Simulation summary

| Formula | Space group | Theory | Result |
|---|---|---|---|
| ZrGe | #225 | r2SCAN meta-GGA | density 6.646 g/cm³; mean distance to the nearest neighbour 2.736 Å; lattice constant a 5.471 Å; mean distance from the Ge site to its 6 nearest neighbours 2.736 Å |
| Rb2MgI2Cl2 | #139 | r2SCAN meta-GGA | density 3.098 g/cm³; mean distance to the nearest neighbour 2.793 Å; lattice constant a 5.945 Å; lattice constant c 15.77 Å; mean distance from I to its nearest neighbour 2.973 Å; mean distance from Cl to its nearest neighbour 2.415 Å |